r2SCAN+D3(BJ) predicts that HfZrSTeSe₂ (Pm, monoclinic) (-2.25% (100) biaxial strain, out-of-plane dimension fixed) has a mean distance to the nearest neighbour of 2.619 Å, a shortest distance from Te to its first shell of neighbours of 2.868 Å and a longest distance from Te to its first shell of neighbours of 2.886 Å. DFT (r2SCAN) predicts that Bi₅As₄Se (Immm, orthorhombic) (constrained to the Bi₅As₄Te lattice) has a mean distance to the nearest neighbour of 2.951 Å and a mean distance from the Se site to its 6 nearest neighbours of 3.150 Å. DFT (r2SCAN) predicts that a sheet of ZrSe₂ has a mean distance to the nearest neighbour of 2.698 Å, a height between the outermost atoms of 3.121 Å, a lattice constant a of 3.812 Å and a mean distance from the Se site to its 3 nearest neighbours of 2.698 Å. DFT (r2SCAN) predicts that HgMgSe2 (R3m) (on the lattice of HgMgS2) has a mean distance to the nearest neighbour of 2.485 Å and a mean distance from the Se site to its 4 nearest neighbours of 2.512 Å. DFT (r2SCAN) predicts that Np (P4/nmm, tetragonal) (+3% (001) biaxial strain, out-of-plane dimension fixed) has a mean distance to the nearest neighbour of 2.571 Å, a shortest distance from Np to its first shell of neighbours of 2.571 Å and a longest distance from Np to its first shell of neighbours of 2.571 Å. DFT (PBEsol) predicts that Mg2Pt10As3P (C2) (on the lattice of Mg2Ni10As3P) has a mean distance to the nearest neighbour of 2.220 Å and a mean distance from the Pt site to its first shell of neighbours of 2.503 Å. hybrid DFT (HSE06) gives KHF₂ (P6₃/mmc, hexagonal) (constrained to the TlHF₂ lattice) a mean distance to the nearest neighbour of 1.567 Å and a mean distance from the K site to its 6 nearest neighbours of 2.850 Å. DFT (PBEsol) gives Sr₂Cu₂CdO₂Se₂ (I4/mmm, tetragonal) (constrained to the Sr₂Cu₂ZnO₂Se₂ lattice) a mean distance to the nearest neighbour of 2.351 Å and a mean distance from the Cd site to its 4 nearest neighbours of 2.019 Å.